Simulation summary

With ωB97M-V//ωB97X-D3(BJ), we obtain for gaseous CHF2CHF (name: 1,2,2-trifluoroethyl radical) an energy change on structural relaxation of the cation after vertical ionization of -0.68 eV and a negative of the anion's reorganization energy from the neutral geometry (anion fragments into a loose complex) of -1.37 eV. Calculations on gaseous TiCp(OH)3 (name: (cyclopentadienyl)trihydroxotitanium) with ωB97M-V//ωB97X-D3(BJ) yield an energy change on structural relaxation of the cation after vertical ionization of -0.76 eV.